{"formula": "gaseous HfH3(SH)", "case": "name: trihydrido(sulfanyl)hafnium", "xc": "binary-encounter-Bethe (BEB) theory on Hartree-Fock orbitals with an ωB97M-V threshold", "remark": "not checked against measurements; Hartree-Fock's electronic state may differ from DFT's", "peak value of the total electron ionisation cross-section Q_ion [Å²]": 9.58, "peak position of the electron-impact ionization cross section [eV]": 62}
{"formula": "α-quartz SiO2", "sg": "P3_221, trigonal", "case": "Zr substituting for Si, charge -1, spin 1/2, about C2 symmetry, nucleus: Si with 4 O at 1.60 to 1.62 Å, 4.96 Å from the atom with the most spin, mean of 2 alike", "xc": "PBEsol on HSE06 geometries", "remark": "a lower, rearranged state exists", "Voronoi spin population of the atom [electrons]": 0.003}